DFT results

transition-state theory on r2SCAN+rVV10 run on Si(100)-(2×1), with one H on each dimer atom, carrying the product of Ru(PhEt)(Et-chd) → Ru(PhEt)* + Et-chd, H2 adsorbed, A = 1.18 nm² per cell (remark: not checked against measurements; the precursor's own reaction is doubtful) finished: log10 of the prefactor of molecular desorption in s⁻¹ (250 °C) = 12.5, log10 of the rate constant of molecular desorption in s⁻¹ (150 °C) = 12.6, log10 of the rate constant of molecular desorption in s⁻¹ (250 °C) = 12.6, log10 of the rate constant of molecular desorption in s⁻¹ (350 °C) = 12.6, log10 of the rate constant of molecular desorption in s⁻¹ (450 °C) = 12.5
transition-state theory on r2SCAN+rVV10 run on bare (010) surface plane of NiSi (Pnma indexing, shortest cell edge along b), MoO2Cl2 adsorbed on a full inhibitor layer of butanethiol (bound by BuSH → C4H9S* + H*; 4.4 per nm²), A = 1.13 nm² per cell (remark: not checked against measurements; the slab has a lower form; with estimated vibrations) finished: log10 of the prefactor of molecular desorption in s⁻¹ (400 °C) = 16.4
transition-state theory on r2SCAN+rVV10 run on amorphous WO3 with 4.1 OH per nm² (a model of tungsten's native oxide), carrying the product of O-H* + MoCl5 → O-MoCl4* + HCl, H2 adsorbed, 1.46 nm² cell (remark: not checked against measurements; one patch of a glass that a learned potential made; the precursor's own reaction is doubtful) finished: log10 of the prefactor of molecular desorption in s⁻¹ (250 °C) = 11.3, log10 of the rate constant of molecular desorption in s⁻¹ (150 °C) = 12.1, log10 of the rate constant of molecular desorption in s⁻¹ (250 °C) = 11.9, log10 of the rate constant of molecular desorption in s⁻¹ (350 °C) = 11.8, log10 of the rate constant of molecular desorption in s⁻¹ (450 °C) = 11.7
transition-state theory on r2SCAN+rVV10 run on methylated amorphous SiO2 (a model of SiOCH), with 2.8 Si-CH3 and 1.4 OH per nm², H2 adsorbed on a full inhibitor layer of butanoic acid (bound by nPrCOOH + OH* → C4H7O2* + H2O; 0.7 per nm²), 1.45 nm² cell (remark: this method missed its lab check on layers' densities and losses; one patch of a glass that a learned potential made; the slab may have a lower form) finished: log10 of the prefactor of molecular desorption in s⁻¹ (250 °C) = 12.2, log10 of the rate constant of molecular desorption in s⁻¹ (150 °C) = 12.2, log10 of the rate constant of molecular desorption in s⁻¹ (250 °C) = 12.2, log10 of the rate constant of molecular desorption in s⁻¹ (350 °C) = 12.2, log10 of the rate constant of molecular desorption in s⁻¹ (450 °C) = 12.1
transition-state theory on r2SCAN+rVV10 run on bare TiN(100), H2 adsorbed on a full inhibitor layer of CF3COOH (bound by CF3COOH → C2O2F3* + ½ H2; 5.6 per nm²), 1.78 nm² cell (remark: this method missed its lab check on layers' densities and losses) finished: log10 of the prefactor of molecular desorption in s⁻¹ (250 °C) = 11.1, log10 of the rate constant of molecular desorption in s⁻¹ (150 °C) = 11.8, log10 of the rate constant of molecular desorption in s⁻¹ (250 °C) = 11.7, log10 of the rate constant of molecular desorption in s⁻¹ (350 °C) = 11.6, log10 of the rate constant of molecular desorption in s⁻¹ (450 °C) = 11.5